Calculated properties

D0a NbPt3, temp. 300 K / r2SCAN meta-GGA / upper cut-off frequency enclosing 50% of the integrated spectral thermal conductivity κ(ω): 63 1/cm / upper cut-off frequency enclosing 90% of the integrated spectral thermal conductivity κ(ω): 133 1/cm
ordered Sn0.75Ge0.25 (P-4m2), temp. 300 K / r2SCAN meta-GGA / upper cut-off frequency enclosing 50% of the integrated spectral thermal conductivity κ(ω): 34 1/cm / upper cut-off frequency enclosing 90% of the integrated spectral thermal conductivity κ(ω): 78 1/cm
Ba6 O12 Ru2 Zn1 (C2/m), temp. 600 K / r2SCAN meta-GGA / upper cut-off frequency enclosing 50% of the integrated spectral thermal conductivity κ(ω): 48 1/cm / upper cut-off frequency enclosing 90% of the integrated spectral thermal conductivity κ(ω): 156 1/cm
Bi1 In1 Mg2 O6 (R3), temp. 600 K / r2SCAN meta-GGA / upper cut-off frequency enclosing 50% of the integrated spectral thermal conductivity κ(ω): 63 1/cm / upper cut-off frequency enclosing 90% of the integrated spectral thermal conductivity κ(ω): 114 1/cm
Ba2Cd2As3 (C2/m), at 300 K / r2SCAN+rVV10 / upper cut-off frequency enclosing 50% of the integrated spectral thermal conductivity κ(ω): 31 1/cm / upper cut-off frequency enclosing 90% of the integrated spectral thermal conductivity κ(ω): 84 1/cm
Pa1 S8 Sc3 Tl3 (R-3m), temp. 300 K / r2SCAN+rVV10 / upper cut-off frequency enclosing 50% of the integrated spectral thermal conductivity κ(ω): 64 1/cm / upper cut-off frequency enclosing 90% of the integrated spectral thermal conductivity κ(ω): 238 1/cm
La2 O6 Pd1 Zn1 (P21/c), temp. 300 K / r2SCAN meta-GGA / upper cut-off frequency enclosing 50% of the integrated spectral thermal conductivity κ(ω): 51 1/cm / upper cut-off frequency enclosing 90% of the integrated spectral thermal conductivity κ(ω): 167 1/cm
Cs4 Se5 U1 (I4), temp. 300 K / r2SCAN+rVV10 / upper cut-off frequency enclosing 50% of the integrated spectral thermal conductivity κ(ω): 19 1/cm / upper cut-off frequency enclosing 90% of the integrated spectral thermal conductivity κ(ω): 53 1/cm
La2 O7 Pd2 (Fd-3m), temp. 300 K / r2SCAN meta-GGA / upper cut-off frequency enclosing 50% of the integrated spectral thermal conductivity κ(ω): 62 1/cm / upper cut-off frequency enclosing 90% of the integrated spectral thermal conductivity κ(ω): 197 1/cm
CaInAlS4 (Cmcm), at 300 K / r2SCAN meta-GGA / upper cut-off frequency enclosing 50% of the integrated spectral thermal conductivity κ(ω): 47 1/cm / upper cut-off frequency enclosing 90% of the integrated spectral thermal conductivity κ(ω): 129 1/cm
Al2 As3 In1 (Cc), temp. 300 K / r2SCAN+rVV10 / upper cut-off frequency enclosing 50% of the integrated spectral thermal conductivity κ(ω): 41 1/cm / upper cut-off frequency enclosing 90% of the integrated spectral thermal conductivity κ(ω): 105 1/cm
BaCo3(P2O7)2 (P21/c), at 300 K / r2SCAN+U / upper cut-off frequency enclosing 50% of the integrated spectral thermal conductivity κ(ω): 54 1/cm / upper cut-off frequency enclosing 90% of the integrated spectral thermal conductivity κ(ω): 170 1/cm